Crystal & Symmetry & System & Method & Remark & Result \\
\hline
CaPdAgSi$_2$ & I$\bar{4}$m2 & (100) facet, slab thickness = 10.5 Å & r2SCAN & - & density of states within about 0.2 eV of the Fermi level 0.494 states/eV per atom \\
Zr$_2$TaSe$_6$ & C2/m & ultrathin sheet, 1-layer & HSE06+D3(BJ) & - & density of states within about 0.2 eV of the Fermi level 0.263 states/eV per atom \\
Nb4N5 & I4/m & (100) surface, 13.7 Å film & HSE06 & - & density of states within about 0.2 eV of the Fermi level 0.230 states/eV per atom \\
TaCo$_4$Ga$_3$ & I4/mmm & (100) facet, slab thickness = 10.2 Å & r2SCAN+rVV10 & - & density of states within about 0.2 eV of the Fermi level 0.463 states/eV per atom; spin polarisation near the Fermi level -8.48 %; largest spin moment on one atom 1.281 μB \\
CaZr5N6 & C2/m & (010) surface, 9.7 Å film & r2SCAN & doubtful & density of states within about 0.2 eV of the Fermi level 0.330 states/eV per atom \\
MoIr & - & (110) slab, ~10 Å thick ({100} of the parent cubic lattice), outermost Ir replaced by Rh & vdW-DF3-opt2 & - & density of states within about 0.2 eV of the Fermi level 1.045 states/eV per atom \\
InGaTe & - & (11$\bar{2}$0) slab, with a thickness of about 8 Å & v2-sregTM & - & density of states within about 0.2 eV of the Fermi level 0.296 states/eV per atom \\
HfTaCN & P3m1 & - & EV93 & - & density of states within about 0.2 eV of the Fermi level 0.200 states/eV per atom; mean Fermi velocity 4.837 10⁵ m/s \\
CaPtSn & P-62m & (10-10) surface, 6.4 Å film & PBEsol & - & density of states within about 0.2 eV of the Fermi level 0.489 states/eV per atom \\
Mn2FeGa & Fm-3m & - & HSE12 & - & density of states within about 0.2 eV of the Fermi level 0.380 states/eV per atom; spin polarisation near the Fermi level -32.07 %; largest spin moment on one atom 3.707 μB \\
MgV$_5$Ru$_6$ & - & (001) slab, ~13 Å thick ({110} of the parent cubic lattice), outermost Ru replaced by Os & HSE06 & - & density of states within about 0.2 eV of the Fermi level 0.488 states/eV per atom \\
Sr$_2$Ni$_3$ & Immm & - & HISS & - & density of states within about 0.2 eV of the Fermi level 0.412 states/eV per atom \\
RuCoGaGe & F-43m & (110) surface, 8.3 Å film & AM05 & - & density of states within about 0.2 eV of the Fermi level 0.638 states/eV per atom \\
SrPd2InSn & - & (100) film, about 9 Å thick (on the ordered crystal's own axes), with Si for the outermost Sn & r2SCAN & - & density of states within about 0.2 eV of the Fermi level 0.545 states/eV per atom \\
Ag7Cu3 & P4/mmm & (110) surface, 6.0 Å film & HSE06 & doubtful & density of states within about 0.2 eV of the Fermi level 0.204 states/eV per atom \\
ScZr2Ni2 & P4/mbm & (100) surface, 3.6 Å film & r2SCAN+rVV10 & - & density of states within about 0.2 eV of the Fermi level 1.154 states/eV per atom \\